DFT results

| crystal | symmetry | system | method | remark | result |
|---|---|---|---|---|---|
| atomic H adsorbed on Si-terminated IrSi(011) (axes b < a < c) precovered with 4.4 PF3 per nm² | - | 1.57 nm² cell | rev-vdW-DF2 | - | shortest bond from adsorbate H to surface Ir 1.80 Å |
| amorphous In-Ga-O with In:Ga = 1:1 | - | 14 O atoms (those within 4 Å of the defect) at an O vacancy (charge +2; the missing O was bonded to 2 In and 2 Ga; nearest metals Ga at 2.0 Å, Ga at 2.1 Å, In at 2.4 Å, In at 2.5 Å and Ga at 3.2 Å) | r2SCAN meta-GGA | not checked against measurements; a learned potential made the glass; without the cell's charged background, about 0.2 eV higher per unit of positive charge | mean initial-state O 1s binding-energy shift (relative to the same atoms without the defect) 0.23 eV |
| amorphous InGaZnO₄ cooled from the melt at 3 K/ps | - | O atom (neighbours Ga at 1.81 Å (which has 4 O), Ga at 1.82 Å (4 O), Zn at 2.01 Å (5 O)), defect-free, quenched sample 6, 1 eV broadening, energy scale calibrated to ZnO's measured peak | LAK with a full core hole on r2SCAN geometries | not checked against measurements; a learned potential made the glass | peak cross-section of the O K-edge absorption (1st of 2 peaks) 1.20 Mb; peak cross-section of the O K-edge absorption (2nd of 2 peaks) 0.50 Mb |
| hafnium disulphide | No. 164 | 1T polytype, in tension along [2-1-10], other stresses relaxed | r2SCAN+rVV10 | past the first instability in r2SCAN+rVV10 | strain energy (at 25.6% tensile strain) 410.3 meV/atom |
| O_i defect in amorphous Ga-Zn oxide, cation ratio Ga:Zn = 2:1 | - | at a site where it rests at charge 0 as a peroxide ion, with O bonded to Ga at 1.95 Å, Zn at 2.03 Å, Ga at 2.03 Å, and O bonded to Ga at 1.99 Å, Zn at 2.22 Å, Fermi level at the conduction band minimum, against ½O2 | HISS | a learned potential made the glass; not checked against measurements, and a related check on crystals missed; one site in one model | formation energy (charge 0) 1.47 eV |
| β-Si₃N₄(0001) covered with NH₂ (6.0 nm⁻²) and NH (6.0 nm⁻²) | - | band of the scissor of NH2 bonded to Hf and Si (one mode per cell) at the reacting site after the step N-Hf(NH2)(NMe2)2* + NH3 → N-Hf(NH2)2(NMe2)* + HNMe2 (earlier: Hf(NMe2)4 binds at N-H and loses NMe2 as HNMe2, then NH3 replaces the grafted group's NMe2 with NH2, releasing HNMe2), 1.5 nm² cell | DFT (PBEsol) | not checked against measurements; another conformer than in r2SCAN+rVV10; the product may have lower forms; rough, from few k-points | infrared intensity (per cell, summed over both in-plane directions) 65 km/mol |
| AlN (0001) face with adsorbed fluorine (F/top-layer Al atomic ratio = 0.75) | - | N atom (bonded to 2 H and C, and to Al of the surface; donating 2 H bonds to F) of intact adsorbed aniline, coverage 1.00 per nm² | r2SCAN on r2SCAN+rVV10 geometries | the slab has an unscreened polarization field; a bond of the surface opens | Bader charge of N (ground state) -1.47 e; Bader charge of N (with the core hole, counting its charge) -1.40 e; adsorbate's gain of Bader electrons with the core hole (which overstates the charge transfer) 0.18 |
| x = 1.75 composition of a-SiOₓ modeled by Si₄₀O₇₀ | - | reaction Si-Si + HCl → Si-Cl + H-Si of one molecule with one Si-Si bond, at one 2.3 Å bond picked for a low product, with the attacked Si bonded to 3 O and 1 Si, and the leaving Si to 3 O and 1 Si at angles of 110°, 110° and 111° to the bond | rev-vdW-DF2 on r2SCAN+rVV10 geometries | not checked against measurements; the glass is a bond-switching model | energy of the molecule beside the bond before it reacts (relative to the free gas and the empty glass) -0.40 eV |
| one B atom on free-standing monolayer h-BN with a four-atom hole (one B and its three neighbours) | - | at the transition state for passing through | rev-vdW-DF2 on r2SCAN+rVV10 geometries | bonds of the sheet break open; changing places with one of the sheet's atoms may be far easier | net spin moment 1 μB |
| reaction Hf(CH3)2Cp2* → Hf(CH3)2(Cp)* + (Cp)* on Hf/N-terminated HfN(100) | - | - | rev-vdW-DF2 | this method missed its lab check; an adsorbed state has a lower form, perhaps behind a barrier; the saddle is mainly another motion than the bond's breaking | activation barrier from the adsorbed reactant 0.99 eV |
| dimerized Ge(100)-(2×1) with one OH at the same end of every dimer in the row and one H at the opposite end | - | etch step (*Ge)2(*GeH)Ge(OH) + HF(g) + HF(g) → (*Ge)2(*GeH)GeF + HF(g) + H2O(g) (HF replacing OH, with a second HF as the proton's relay), at the Ge that starts bonded to O at 1.80, Ge at 2.44, Ge at 2.45 and Ge at 2.52 Å, whose 1.80 Å bond breaks, 1.28 nm² cell | r2SCAN+rVV10 | - | change in the cell's outward dipole (at the transition state, from the surface before the step) -0.18 e Å; Hirshfeld charge of the reacting Ge atom (at the transition state) 0.23 e; Hirshfeld charge of the reacting O atom (at the transition state) -0.23 e; change in the cell's outward dipole (after the step, with any gaseous product gone, from the surface before the step) -0.18 e Å |
| β-gallium(III) oxide | No. 12 | lithium atom occupying a gallium lattice site next to a missing oxygen atom, charge +1, spin 1/2, on the Ga site with 4 O at a mean 1.84 Å and the O site with 3 Ga at a mean 1.91 Å, about C1 symmetry, nucleus: Ga with 6 O at 1.92 to 2.07 Å, 2.03 Å from the atom with the most spin | PBEsol on HSE06 geometries | the isotropic part lacks core polarization | isotropic ⁶⁹Ga hyperfine coupling a -50.0 MHz; axial ⁶⁹Ga hyperfine coupling b (A∥ = a + 2b) -0.44 MHz |